C1 N1 Nb1 W1 in P3m1, No. 156, (11-20) facet, 4.4 Å film | PET-OMat-S (machine-learned potential) | surface energy 3.01 J/m2
Bi1 Lu1 Sb1 Sc1 in R3m, No. 160, (11-20) facet, 6.4 Å film | PET-OMAD-S (machine-learned potential) | surface energy 0.98 J/m2
Nb1 P1 in I4_1md, No. 109, (110) facet, 5.8 Å film | LDA | surface energy 2.63 J/m2
Al2 Ti1 in Cmcm, No. 63, (001) facet, 7.5 Å film | SevenNet-0 (machine-learned potential) | surface energy 1.44 J/m2
KO3Br in R3m, (11-20) surface, 9.1 Å film | PBE+D3(BJ) (remark: doubtful: it includes the strain energy of another functional's geometry) | surface energy 0.26 J/m2
In3 La1 in Pm-3m, No. 221, (111) facet, 10.9 Å film | PBEsol | surface energy 0.83 J/m2
As2 Ga4 In1 P3 in R3m, No. 160, (11-20) facet, 8.0 Å film | MACE-MPA-0+D3(BJ) (machine-learned potential) | surface energy 0.78 J/m2
ZrTiO4 in P21, (100) surface, 9.7 Å film | LDA | surface energy 1.57 J/m2
austenite (Fe), (001) facet, 3.5 Å film | PBE (remark: not the ground state) | surface energy 2.22 J/m2 [expt.: Fe (γ, Fm-3m): mean surface energy 2.1 J/m² (polycrystal)]
Ba1 Hg1 O2 in R-3m, No. 166, (11-20) facet, 6.3 Å film | PBE | surface energy 0.38 J/m2
FeB-type TiSi in Pnma, No. 62, (100) facet, 6.5 Å film | PW91 (remark: doubtful: it includes the strain energy of another functional's geometry) | surface energy 2.43 J/m2
Co1 Pt1 Si4 in R-3m, No. 166, (11-20) facet, 7.7 Å film | PBE (remark: doubtful: it includes the strain energy of another functional's geometry) | surface energy 1.32 J/m2
xenotime-type ScAsO4, (110) facet, 9.7 Å film | LDA (remark: doubtful: it includes the strain energy of another functional's geometry) | surface energy 1.13 J/m2
As2 Cr1 Mn1 in Pmc2_1, No. 26, (010) facet, 18.2 Å film | LDA (remark: doubtful: it includes the strain energy of another functional's geometry) | surface energy 2.51 J/m2
full-Heusler Ni2MnSn, (110) facet, 8.6 Å film | PBE | surface energy 1.22 J/m2
Ba2 Te3 in I4_1md, No. 109, (110) facet, 7.0 Å film | PBE | surface energy 0.32 J/m2
C2 Ge1 Si3 in I-4m2, No. 119, (100) facet, 4.9 Å film | PBEsol | surface energy 1.53 J/m2
CaPd2Si2 in I4/mmm, (100) surface, 6.2 Å film | LDA | surface energy 1.54 J/m2
Mg2 Ni1 Sn2 Zn1 in R3m, No. 160, (11-20) facet, 4.4 Å film | PET-OMat-S (machine-learned potential) | surface energy 0.74 J/m2
Ga1 In2 Sb3 in P3m1, No. 156, (11-20) facet, 6.8 Å film | RPBE+D3 (remark: doubtful: it includes the strain energy of another functional's geometry) | surface energy 0.54 J/m2
S2 Sn1 in Pa-3, No. 205, (110) facet, 4.5 Å film | optB88-vdW | surface energy 0.07 J/m2
Ge3SSeTe in Cm, (010) surface, 4.0 Å film | PET-OMAD-S (machine-learned potential) | surface energy 0.26 J/m2
Al2 Cu1 in P2/m, No. 10, (001) facet, 19.7 Å film | PBEsol | surface energy 1.10 J/m2
TiWO4 in P-421m, (001) surface, 11.6 Å film | PET-OMat-S (machine-learned potential) | surface energy 2.11 J/m2
AlGa2N3 in P-3m1, (10-10) surface, 5.2 Å film | PBE | surface energy 2.50 J/m2
L10 NiFe, (101) facet, 6.1 Å film | PBE (remark: doubtful: it includes the strain energy of another functional's geometry) | surface energy 2.41 J/m2
hcp Cu in P63/mmc, (0001) surface, 16.5 Å film | LDA (remark: doubtful: it includes the strain energy of another functional's geometry) | surface energy 1.96 J/m2 [expt.: Cu (Fm-3m): mean surface energy 1.67 J/m² (solid-vapour, used for boundary data at 1065 C)]
Fe1 Ga1 in Pm-3m, No. 221, (110) facet, 6.1 Å film | PET-OMat-S (machine-learned potential) | surface energy 1.09 J/m2
Pb2 S2 Sn1 Te1 in P3m1, No. 156, (11-20) facet, 6.5 Å film | PBEsol (remark: doubtful: it includes the strain energy of another functional's geometry) | surface energy 0.50 J/m2
Sb1 Sn1 in I-4m2, No. 119, (100) facet, 15.1 Å film | optB88-vdW | surface energy 0.46 J/m2
As2 W1 in C2/m, No. 12, (110) facet, 6.2 Å film | PBE | surface energy 1.00 J/m2
γ-Ni, (111) facet, 8.0 Å film | PBE (remark: doubtful: it includes the strain energy of another functional's geometry) | surface energy 1.92 J/m2 [expt.: Ni (Fm-3m): mean surface energy 2.3 J/m²]